DFT results

## Al6C3N2 [R-3m]
r2SCAN results
shear modulus: 119 GPa
Young's modulus: 292 GPa

## MgRh2Sn [Fm-3m], (110)-oriented surface
r2SCAN results
surface energy: 1.4 J/m²

## Bi6SeO12 [R-3]
r2SCAN results
density: 8.81 g/cm³
energy above competing phases: 103 meV/atom
cohesive energy: 3.77 eV/atom

## Ca3Al2N4 [C2/c]
r2SCAN results
lattice thermal conductivity along a at 300 K by the Boltzmann equation in r2SCAN: 5.35 W/(m K)
lattice thermal conductivity along b at 300 K by the Boltzmann equation in r2SCAN: 5.52 W/(m K)
lattice thermal conductivity along c at 300 K by the Boltzmann equation in r2SCAN: 6.32 W/(m K)
free path beyond which half of the heat is carried at 300 K by the Boltzmann equation in r2SCAN: 40.1 nm
mean lattice thermal conductivity with one isotope of each element at 300 K by the Boltzmann equation in r2SCAN: 5.78 W/(m K)
share of the heat-carrying phonons' scattering that is by four-phonon collisions at 300 K by the Boltzmann equation in r2SCAN: 9.0 %

## Ba2TiOF6 [Cc]
r2SCAN results
formation energy: -4.0 eV per atom

## As2OS2 [P-1]
r²SCAN+rVV10 results
lattice thermal conductivity along a at 300 K by the Boltzmann equation in r2SCAN: 1.60 W/(m K)
lattice thermal conductivity along b at 300 K by the Boltzmann equation in r2SCAN: 3.10 W/(m K)
lattice thermal conductivity along c at 300 K by the Boltzmann equation in r2SCAN: 1.49 W/(m K)
free path beyond which half of the heat is carried at 300 K by the Boltzmann equation in r2SCAN: 23.1 nm
mean lattice thermal conductivity with one isotope of each element at 300 K by the Boltzmann equation in r2SCAN: 2.03 W/(m K)
share of the heat-carrying phonons' scattering that is by four-phonon collisions at 300 K by the Boltzmann equation in r2SCAN: 8.0 %

## LiMnCl3 [R-3]
HSE06 results
remark: with a line 90% as strong at 243 cm⁻¹
frequency of the strongest Raman line in HSE06: 148 cm⁻¹

## YAuIn [P-62m]
r2SCAN results
density: 9.74 g/cm³
energy above competing phases: -75 meV/atom
cohesive energy: 4.18 eV/atom
states at Fermi level: 0.34 per eV per atom

## Pd2PtAg [Cmmm]
rev-vdW-DF2 results
volume: 15 Å³ per atom

## NaScO2 [R-3m]
HSE06 results
calculated least direct gap: 3.31 eV

## Sr3Ga2N4 [Pnna]
r2SCAN results
shear modulus: 44 GPa
Young's modulus: 114 GPa

## LiCa3Zr3TaO12 [P21]
Meep, on r²SCAN with the gap of HSE06 results
efficiency of a flat lens's zone at 365 nm: 62.1 %

## YSe5 [Cmcm], (021)-oriented surface
r²SCAN+D4 results
work function: 5.7 eV

## LiRuIn2 [Fm-3m]
r²SCAN+rVV10 results
bulk modulus: 111 GPa

## BaTb2O4 [Pnma]
r2SCAN results
density: 7.81 g/cm³
energy above competing phases: -30 meV/atom

## Sc4Rh [I4/m]
r²SCAN+rVV10 results
volume: 21 Å³ per atom

## ZrVO4 [P2/c], temperature: 600, mass of: Zr, mass: 31.0
Boltzmann equation in r²SCAN+U, with Zr's mass set to 31 results
remark: without scattering by spins
lattice thermal conductivity along b at 600 K by the Boltzmann equation in r2SCAN+U, with one element's mass changed: 4.08 W/(m K)
lattice thermal conductivity along c at 600 K by the Boltzmann equation in r2SCAN+U, with one element's mass changed: 6.21 W/(m K)

## Mg2CdZnSe4 [I-42m]
Boltzmann equation in r²SCAN results
share of the lattice thermal conductivity that is tunnelling between modes at 300 K by the Boltzmann equation in r2SCAN: 1.00 %
ratio of the best direction's lattice thermal conductivity to the worst's at 300 K by the Boltzmann equation in r2SCAN: 1.23
lattice thermal conductivity in its worst direction at 300 K by the Boltzmann equation in r2SCAN: 6.60 W/(m K)
mean width of the phonons, as a share of their frequency, at 300 K by the Boltzmann equation in r2SCAN: 0.90 %
mean lattice thermal conductivity in r2SCAN at 300 K: 7.6 W/(m K)

## KSrNb2O6 [P4/mmm], spin-orbit: if heavy
anisotropic Eliashberg theory in r²SCAN results
superconducting temperature by anisotropic Eliashberg theory in r2SCAN, with any correction for spin-orbit coupling: 0.0 K

## Ba3Si2B6O16 [P-1]
HSE06 results
calculated band gap: 7.5 eV

## La2ZnBi4 [P-4m2]
anisotropic Eliashberg theory in PBEsol, with spin-orbit coupling results
superconducting temperature by anisotropic Eliashberg theory, with spin-orbit coupling: 0.1 K

## La2Pt3Ge [R-3m]
r²SCAN, with independent particles results
film's extinction coefficient k at 365 nm: 2.08
film's refractive index n at 365 nm: 2.44

## Sr4Os6O19 [I23]
r2SCAN results
density: 7.64 g/cm³
energy above competing phases: -12 meV/atom
cohesive energy: 5.57 eV/atom

## Ba5Bi2O2 [Ima2]
r2SCAN results
density: 5.81 g/cm³
energy above competing phases: 29 meV/atom
cohesive energy: 4.18 eV/atom

## Sc3GaC [Pm-3m]
r²SCAN, at 300 K with vibrations results
volume at 300 K with vibrations by r2SCAN: 17.99 Å³ per atom

## ScInTe3 [R3m]
r²SCAN+rVV10, quasi-harmonic to first order results
thermal expansion along c at 300 K by r2SCAN: 12.2 10⁻⁶/K

## Pt2MnSi [Cmcm]
r²SCAN+DMFT at 600 K with a fixed double counting results
resistivity's change with a tenth of the assumed scattering rate: 12 %
paramagnet's power factor at 600 K by DMFT: 0.9 μW/(cm K²)
electrons' thermal conductivity at 600 K by DMFT: 10.2 W/(m K)

## Sb4PTe7 [P-3m1]
rev-vdW-DF2 results
formation energy: 0.0 eV per atom

## Mg6Au [Cmcm], (101)-oriented surface
r2SCAN results
surface energy: 0.9 J/m²

## Ir2Au [P-3m1]
r2SCAN results
formation energy: 0.2 eV per atom

## Na4Cu3GaO8 [C2/m]
r²SCAN+U results
density: 4.58 g/cm³
energy above competing phases: 39 meV/atom

## CsPb3Bi [I4mm]
r2SCAN results
formation energy: -0.2 eV per atom